First-principles data

crystal, system, method, remark, result
amorphous SiO₂ terminated with free OH groups at 1.4 per nm², "etch step (*O)3Si(OH) + HF(g) + NH3(g) → (*O)3SiF + H2O(g) + NH3(g) (HF replacing OH, with NH3 as the proton's relay), at the silicon atom originally bound to oxygen at 1.62, 1.63, 1.65 and 1.66 Å, with the 1.62 Å bond being cleaved, 1.45 nm² slab model", HSE06-D3(BJ)//r2SCAN+rVV10 with a CCSD(T) cluster correction, "r2SCAN+rVV10 missed its lab check on barriers; a lower path may exist; one patch of a glass that a learned potential made; one site of one small amorphous model; the surface is metastable, as it has a lower form", "activation energy E_a with respect to the adsorbed reactant state 0.66 eV; barrier height relative to the separated reactants -0.62 eV; reverse barrier height (from an intermediate state) 0.45 eV; effective barrier (largest energy rise from an earlier to a later state along the pathway, including desorption) 0.89 eV"
"2×1-reconstructed Ge(001), otherwise Cl-terminated", "reaction AsH2C(CH3)3(g) → AsHC(CH3)3* + H* (dissociative adsorption) at the two atoms of one dimer (bare Ge and bare Ge), 2.56 nm² supercell", rev-vdW-DF2//r2SCAN+rVV10, r2SCAN+rVV10 missed its lab check on barriers, energy barrier measured from the adsorbed state 1.01 eV; transition state energy with respect to the isolated reactants -0.66 eV; reverse reaction barrier 0.88 eV